Compound	Symmetry	Case	Method	Calculated bandgap [eV]
Hf2TiSiO8	#119	-	GW (G₀W₀@PBE)	6.12
SnGeO4	P-421m	(100) surface, 9.3 Å film	PBE0@PBE	3.73